Simulation summary

crystal  symmetry  system  theory  remark  result
wurtzite aluminum nitride  P6$_3$mc  Zr–H defect pair (Zr$_\text{Al}$–H$_\text{i}$), charge 0, Cs symmetry, local vibrational mode: the 3rd highest of 3  HSE06 at r2SCAN's lattice  -  harmonic wavenumber 1272 cm⁻¹
bare Cu(110) slab  -  surface Cu atom (bonded to 7 Cu, and to Zn of the adsorbate; level with the adsorbate-free surface's top heavy atom; one of 4 alike) beside the adsorbed product of the step ZnEt2 → ZnEt* + Et*, coverage 0.93 per nm²  RPBE ΔSCF on r2SCAN+rVV10 geometries  its lab check passed, but had no case like this; the product may have lower forms  E$_B$(Cu 2p3/2) (E$_F$ = 0, calibrated to one experimental line) 932.55 eV; ΔBE(Cu 2p3/2) vs. the substrate peak -0.26 eV
amorphous oxide of In and Ga in the atomic ratio 3:1  -  O atom (neighbours In at 2.07 Å (which has 6 O), In at 2.09 Å (6 O), In at 2.19 Å (6 O)), defect-free, quenched sample 8, 1 eV broadening, energy scale calibrated to ZnO's measured peak  LAK with a full core hole on r2SCAN geometries  such values missed their lab check; a learned potential made the glass  oxygen K-edge XAS onset (0.25 Mb cross-section threshold) 530.85 eV; centroid energy of the O K-edge absorption spectrum between 528 and 548 eV 538.37 eV; O K-edge XANES peak energy (peak 1 of 4) 532.4 eV; O K-edge absorption peak energy (2nd of 4 peaks) 538.3 eV; O K-edge photoabsorption peak location (no. 3 of 4) 544.7 eV; X-ray absorption peak energy E$_p$ (O K edge, 4th of 4 peaks) 546.6 eV
diamond cubic silicon  -  substitutional S atom, charge +1, spin 1/2, about Td symmetry, nucleus: Si with 4 Si at 2.35 to 2.36 Å, 3.86 Å from the atom with the most spin, mean of 12 alike  HSE  -  net spin within the atom's Voronoi cell 0.005 electrons; integrated p spin density inside the atomic PAW sphere 0.001 electrons
V_O near the a-ZrO$_2$/a-SiO$_2$ interface  -  1.3 Å into the amorphous ZrO2 from interface 2, at a site bonded to 3 Zr, Fermi level at the VBM of amorphous ZrO2, against O2 molecules  r²SCAN  one site in one model; the defect moves or rebonds away from this site; a nearby site is lower; a lower state of another sort isn't counted; a lower structure may be missing; not checked against measurements  formation energy of the +2 charge state -0.32 eV
gaseous VBr2  -  name: vanadium dibromide  binary-encounter-Bethe (BEB) theory on G0W0 levels//ωB97X-D3(BJ)  not checked against measurements  total electron impact ionisation cross-section at 10 eV 0.0102 Å²; total electron impact ionisation cross-section at 12 eV 0.695 Å²; total electron impact ionisation cross-section at 15 eV 2.95 Å²; total electron impact ionisation cross-section at 20 eV 5.97 Å²; total electron impact ionisation cross-section at 30 eV 9.51 Å²; total electron impact ionisation cross-section at 50 eV 11.9 Å²
a-SiC:H (42 at.% H, Si$_{40}$C$_{44}$H$_{60}$)  -  reaction Si-Si + HBr → Si-Br + H-Si of one molecule with one Si-Si bond, at one 2.39 Å bond picked for a low transition state, for a low product and as typical, with the attacked Si bonded to 2 C and 2 Si, and the leaving Si to 1 H, 2 C and 1 Si at angles of 98°, 116° and 116° to the bond, in the product  r2SCAN+rVV10  the glass is a bond-switching model  distance between the attacked and leaving Si atoms 3.62 Å; distance of the molecule's bromine atom from the attacked silicon atom 2.28 Å; r(Br_mol···H_transferred) 2.58 Å; Si···H distance (leaving atom to transferred atom) 1.47 Å
Si$_{0.5}$Ge$_{0.5}$(100) with every dimer's Si capped by OH and its Ge by H, the OH groups on alternate sides of the row  -  band of the bend of GeH bonded to three Si (2 modes per cell) at the reacting site before the step O-H* + MoO2Cl2 → O-MoO2Cl* + HCl, 1.2 nm² cell  r2SCAN+rVV10  not checked against measurements; one random arrangement of the alloy  I$_{IR}$ per cell (E ⊥ surface) 0.9 km/mol
a Si vacancy near the interface of nitrided SiO2 on the polar faces of 4H-SiC  -  0.6 Å into the 4H-SiC from interface 1, the Si face, (0001), of 4H-SiC against nitrided SiO2, at a site bonded to 3 C + 1 N  HSE  one site in one model; the defect moves or rebonds away from this site; this method missed its lab check; includes rebonding  configuration coordinate displacement ΔQ for the 0/-2 transition 12.4 amu^½ Å
O at an interstitial site near the interface between HfO$_2$/SiO$_2$ and strained Si$_{0.75}$Ge$_{0.25}$(001) (in-plane lattice parameter of Si)  -  0.0 Å into the Si0.75Ge0.25 from interface 1, the upper (001) face of Si0.75Ge0.25 against SiO2, bonded to 2 Si at charge 0, bonded to 2 Si at charge -2  HSE  one site in one model; its rebonding leaves an atom further out short of a bond  total spin magnetic moment (q = -2) 0.00 μ_B; shortest bond length of the O atom, to Si, charge state -2 1.635 Å; Q(O) from IAO analysis, charge state -2 -0.94 e
Cs single atom + V_Te(top) in free-standing 1H-MoTe$_2$ monolayer  -  where it lands from above  r2SCAN+rVV10  -  q$_{Bader}$(Cs) 0.83 e; Hirshfeld moment on Cs 0.01 μ_B; total magnetic moment 1 μ_B; minimum Cs–Te distance 3.90 Å; minimum Cs–Mo distance 4.20 Å
amorphous Al2O3 with 7.2 F per nm²  -  C atom (bonded to H and 2 C) of intact adsorbed hexafluoroacetylacetone (enol), coverage 0.90 per nm²  r2SCAN ΔSCF on r2SCAN+rVV10 geometries  not checked against measurements; one small patch, and a learned potential made the glass; the surface is metastable, as it has a lower form  initial-state part of the C 1s shift (relative to C bonded to H and 2 C in gaseous Hhfac) 1.00 eV
rutile TiO2  P42/mnm  Ni on Ti's site, charge -2, spin 1, about D2h symmetry, nucleus: Ni with 6 O at 2.04 to 2.05 Å, part of the defect and with the most spin  HSE  -  net spin within the atom's Voronoi cell 1.729 electrons; s-orbital spin population in the atom's PAW sphere 0.003 electrons; integrated p spin density inside the atomic PAW sphere 0.001 electrons; d contribution to the site's PAW-sphere spin magnetisation 1.714 electrons
reaction Ru(EtCp)(dmpd)* → Ru(CH3C(CH)CHC(CH2)CH3)(EtCp)* + H* on Ru(0001) precovered with 7.5 CO per nm²  -  1.59 nm² cell, dmpd: 2,4-dimethylpentadienyl  optB88-vdW//rev-vdW-DF2  the same calculation in rev-vdW-DF2 missed its lab check on clean surfaces' barriers; any barrier to entering the layer is left out  transition-state energy relative to the gas-phase reactant -1.18 eV
oxygen vacancy with incorporated nitrogen near the interface between amorphous ZrO$_2$ and the amorphous Al$_2$O$_3$ beneath it  -  0.1 Å into the amorphous Al2O3 from interface 1  r²SCAN  one site in one model; shallow levels aren't counted; the defect moves or rebonds away from this site; includes a wider rearrangement of the stack; a more oxidized form may be more stable; its depth differs with its charge  equilibrium trap charge state with E$_F$ at E$_v$ of a-ZrO$_2$ 5 e; defect charge state with the Fermi level at the conduction band edge of amorphous ZrO$_2$ -1 e
Mg and Ti co-doped wurtzite GaN (16.7% and 16.7% of cation sites, respectively)  -  (0001) film at +2% biaxial strain, one quasi-random Ga32Mg8Ti8N48 cell, single domain  GGA-PBEsol  not checked against measurements  elastic stiffness C$_{11}$ 263 GPa; elastic stiffness C$_{12}$ 106 GPa; elastic stiffness C$_{13}$ 99 GPa; elastic stiffness C$_{33}$ 230 GPa; elastic stiffness C$_{44}$ 80 GPa